With harmonic transition-state theory on RPBE//rev-vdW-DF2, we obtain for the decomposition of surface-bound CH3C(CH2)CH3 to surface-bound CH3C(CH2)CH2 and hydrogen adatom on Ru(10-11) a log10 of the forward rate coefficient in s⁻¹ at 200 °C of 10.0, a log10 of the forward rate coefficient in s⁻¹ at 300 °C of 10.5, a log10 of the forward rate coefficient in s⁻¹ at 400 °C of 10.8, a log10 of the reverse reaction rate per site in s⁻¹ at unit coverages and 300 °C of 6.0 and a reactive sticking coefficient at 300 °C (log10) of -3.8.
Calculations on the elementary step CHCHCHCHCH* → CHCHCHCH* + CH* over the Si termination of hexagonal MoSi2(10-11) with harmonic transition-state theory on rev-vdW-DF2 (remark: this method missed its lab check on barriers) yield a log10 of the forward rate coefficient in s⁻¹ at 200 °C of 1.7, a log10 of the forward rate coefficient in s⁻¹ at 300 °C of 3.6, a log10 of the forward rate coefficient in s⁻¹ at 400 °C of 5.0 and a log10 of the reverse reaction rate per site in s⁻¹ at unit coverages and 300 °C of 2.9.
Calculations on the reaction CH3C(O)O* → CH2C(O)O* + H* on Rh(111) with harmonic transition-state theory on RPBE//rev-vdW-DF2 yield a log10 of the forward rate coefficient in s⁻¹ at 200 °C of -1.2, a log10 of the forward rate coefficient in s⁻¹ at 300 °C of 1.2, a log10 of the forward rate coefficient in s⁻¹ at 400 °C of 2.9 and a log10 of the reverse reaction rate per site in s⁻¹ at unit coverages and 300 °C of 8.3.
With harmonic transition-state theory on rev-vdW-DF2, we obtain for H loss from Ta(NH2)* to give Ta(NH)* and H* on the N-terminated (10-11) facet of epsilon-TaN (remark: this method missed its lab check on barriers) a log10 of the forward rate coefficient in s⁻¹ at 200 °C of 5.2, a log10 of the forward rate coefficient in s⁻¹ at 300 °C of 6.6, a log10 of the forward rate coefficient in s⁻¹ at 400 °C of 7.6 and a log10 of the reverse reaction rate per site in s⁻¹ at unit coverages and 300 °C of -2.8.
With harmonic transition-state theory on optB88-vdW//rev-vdW-DF2, we obtain for the reaction Sc(Me-amd)* + H* → Sc* + HMe-amd* on Sc/Si-terminated ScSi(010) (axes c < a < b) (HMe-amd: N,N'-dimethylacetamidine, Me-amd: N,N'-dimethylacetamidinate) (remark: the same calculation in rev-vdW-DF2 missed its lab check on barriers; the program warned about an electronic state) a base-10 logarithm of the per-site forward rate constant in s⁻¹ at 200 °C and unit coverages of -15.9, a base-10 logarithm of the per-site forward rate constant in s⁻¹ at 300 °C and unit coverages of -10.6, a base-10 logarithm of the per-site forward rate constant in s⁻¹ at 400 °C and unit coverages of -7.0 and a log10 of the reverse reaction rate per site in s⁻¹ at unit coverages and 300 °C of 10.5.
With harmonic transition-state theory on rev-vdW-DF2, we obtain for the surface step BH2OC(CH3)(CHC(CH3)(O))* → BHOC(CH3)(CHC(CH3)(O))* + H* on the Mo(110) surface (remark: this method missed its lab check on barriers) a log10 of the forward rate coefficient in s⁻¹ at 200 °C of 11.0, a log10 of the forward rate coefficient in s⁻¹ at 300 °C of 11.6, a log10 of the forward rate coefficient in s⁻¹ at 400 °C of 12.0, a log10 of the reverse reaction rate per site in s⁻¹ at unit coverages and 300 °C of 9.1 and a reactive sticking coefficient at 300 °C (log10) of 0.0.
With harmonic transition-state theory on r²SCAN+rVV10//rev-vdW-DF2, we obtain for CH2NH2* → CH2NH* + H* on the Si/Ti-terminated C54-TiSi2(131) surface (lattice parameters a < b < c) (remark: the same calculation in rev-vdW-DF2 missed its lab check on barriers) a log10 of the forward rate coefficient in s⁻¹ at 200 °C of 4.0, a log10 of the forward rate coefficient in s⁻¹ at 300 °C of 5.6, a log10 of the forward rate coefficient in s⁻¹ at 400 °C of 6.6 and a log10 of the reverse reaction rate per site in s⁻¹ at unit coverages and 300 °C of 4.2.
With harmonic transition-state theory on optB88-vdW//rev-vdW-DF2, we obtain for the reaction Co(CO)3(NO)* → Co(CO)2(NO)* + CO* on Al/Co-terminated CoAl(110) (remark: the same calculation in rev-vdW-DF2 missed its lab check on barriers) a log10 of the forward rate coefficient in s⁻¹ at 200 °C of 9.6, a log10 of the forward rate coefficient in s⁻¹ at 300 °C of 10.0, a log10 of the forward rate coefficient in s⁻¹ at 400 °C of 10.3, a log10 of the reverse reaction rate per site in s⁻¹ at unit coverages and 300 °C of -1.5 and a reactive sticking coefficient at 300 °C (log10) of 0.0.
Calculations on the reaction CH2NH2* → CHNH2* + H* on Mo/N-terminated β-Mo2N(001) with harmonic transition-state theory on r²SCAN+rVV10//rev-vdW-DF2 (remark: the same calculation in rev-vdW-DF2 missed its lab check on barriers; the program warned about an electronic state) yield a log10 of the forward rate coefficient in s⁻¹ at 200 °C of 5.9, a log10 of the forward rate coefficient in s⁻¹ at 300 °C of 7.0 and a log10 of the forward rate coefficient in s⁻¹ at 400 °C of 7.9.
Calculations on decomposition of adsorbed CH2C(O)O to adsorbed CH2 and adsorbed CO2 on the Ni(111) surface with harmonic transition-state theory on RPBE//rev-vdW-DF2 yield a log10 of the forward rate coefficient in s⁻¹ at 200 °C of 8.2, a log10 of the forward rate coefficient in s⁻¹ at 300 °C of 9.2, a log10 of the forward rate coefficient in s⁻¹ at 400 °C of 9.8 and a log10 of the reverse reaction rate per site in s⁻¹ at unit coverages and 300 °C of 0.9.
With harmonic transition-state theory on RPBE//rev-vdW-DF2, we obtain for the surface step Al(CH3)2* + RhCl(CO)2* → Al(CH3)2Cl* + Rh(CO)2* on the Al/Rh-terminated (110) face of RhAl a base-10 logarithm of the per-site forward rate constant in s⁻¹ at 200 °C and unit coverages of 13.0, a base-10 logarithm of the per-site forward rate constant in s⁻¹ at 300 °C and unit coverages of 13.1, a base-10 logarithm of the per-site forward rate constant in s⁻¹ at 400 °C and unit coverages of 13.1 and a log10 of the reverse reaction rate per site in s⁻¹ at unit coverages and 300 °C of 5.8.
With harmonic transition-state theory on rev-vdW-DF2, we obtain for the reaction AlCl2I* → AlCl2* + I* on Al-terminated Al3Ti(110) (remark: this method missed its lab check on barriers) a log10 of the forward rate coefficient in s⁻¹ at 200 °C of 11.7, a log10 of the forward rate coefficient in s⁻¹ at 300 °C of 11.9, a log10 of the forward rate coefficient in s⁻¹ at 400 °C of 12.0, a log10 of the reverse reaction rate per site in s⁻¹ at unit coverages and 300 °C of 11.7 and a reactive sticking coefficient at 300 °C (log10) of 0.0.
With harmonic transition-state theory on RPBE//rev-vdW-DF2, we obtain for the elementary step SiFI* → SiF* + I* on the Si-terminated (011) surface of IrSi (axes b < a < c) (remark: the saddle has no imaginary mode on a rigid slab) a log10 of the forward rate coefficient in s⁻¹ at 200 °C of 7.6, a log10 of the forward rate coefficient in s⁻¹ at 300 °C of 8.4, a log10 of the forward rate coefficient in s⁻¹ at 400 °C of 9.0 and a log10 of the reverse reaction rate per site in s⁻¹ at unit coverages and 300 °C of 7.5.
With harmonic transition-state theory on optB88-vdW//rev-vdW-DF2, we obtain for the reaction AlH3(N(CH3)3)* → AlH2(N(CH3)3)* + H* on Al/Ni-terminated NiAl(110) precovered with 12.8 Al per nm² (periodic surface cell of 0.94 square nanometres) (remark: the same calculation in rev-vdW-DF2 missed its lab check on clean surfaces' barriers; may be too fast, as any rise to the separated fragments isn't counted) a log10 of the forward rate coefficient in s⁻¹ at 200 °C of 12.6, a log10 of the forward rate coefficient in s⁻¹ at 300 °C of 12.7, a log10 of the forward rate coefficient in s⁻¹ at 400 °C of 12.8 and a reactive sticking coefficient at 300 °C (log10) of 0.0.
Calculations on the reaction Ir(cyclo[C(CHCH3)CHCHCHCH])(CO)2* → Ir(CO)2* + cyclo[C(CHCH3)CHCHCHCH]* on Ir(111) with harmonic transition-state theory on r²SCAN+rVV10//rev-vdW-DF2 (remark: the same calculation in rev-vdW-DF2 missed its lab check on barriers) yield a log10 of the forward rate coefficient in s⁻¹ at 200 °C of 6.2, a log10 of the forward rate coefficient in s⁻¹ at 300 °C of 7.4, a log10 of the forward rate coefficient in s⁻¹ at 400 °C of 8.2 and a log10 of the reverse reaction rate per site in s⁻¹ at unit coverages and 300 °C of 5.7.
Calculations on the MoF6* + Si* -> MoF5* + SiF* step on the Si-terminated Mo3Si(110) slab with harmonic transition-state theory on RPBE//rev-vdW-DF2 yield a base-10 logarithm of the per-site forward rate constant in s⁻¹ at 200 °C and unit coverages of 0.2, a base-10 logarithm of the per-site forward rate constant in s⁻¹ at 300 °C and unit coverages of 2.2, a base-10 logarithm of the per-site forward rate constant in s⁻¹ at 400 °C and unit coverages of 3.7 and a log10 of the reverse reaction rate per site in s⁻¹ at unit coverages and 300 °C of -2.5.
Calculations on the elementary step CH3O* → HCHO* + H* at the N/Ti-terminated (100) surface of TiN with harmonic transition-state theory on optB88-vdW//rev-vdW-DF2 (remark: the same calculation in rev-vdW-DF2 missed its lab check on barriers) yield a log10 of the forward rate coefficient in s⁻¹ at 200 °C of -6.2, a log10 of the forward rate coefficient in s⁻¹ at 300 °C of -3.2, a log10 of the forward rate coefficient in s⁻¹ at 400 °C of -1.0 and a log10 of the reverse reaction rate per site in s⁻¹ at unit coverages and 300 °C of 7.4.
Calculations on the elementary step CH2N* → HCN* + H* at the Ni/Si-terminated (111) surface of NiSi with harmonic transition-state theory on r²SCAN+rVV10//rev-vdW-DF2 (remark: the same calculation in rev-vdW-DF2 missed its lab check on barriers) yield a log10 of the forward rate coefficient in s⁻¹ at 200 °C of -1.1, a log10 of the forward rate coefficient in s⁻¹ at 300 °C of 1.4, a log10 of the forward rate coefficient in s⁻¹ at 400 °C of 3.2 and a log10 of the reverse reaction rate per site in s⁻¹ at unit coverages and 300 °C of -0.7.
Calculations on the reaction SiCl2F2* → SiCl2F* + F* on Si-terminated NiSi2(111) with harmonic transition-state theory on optB88-vdW//rev-vdW-DF2 (remark: the same calculation in rev-vdW-DF2 missed its lab check on barriers; DFT didn't follow the whole path) yield a log10 of the forward rate coefficient in s⁻¹ at 200 °C of 2.6, a log10 of the forward rate coefficient in s⁻¹ at 300 °C of 4.2, a log10 of the forward rate coefficient in s⁻¹ at 400 °C of 5.4, a log10 of the reverse reaction rate per site in s⁻¹ at unit coverages and 300 °C of -2.0 and a reactive sticking coefficient at 300 °C (log10) of -8.5.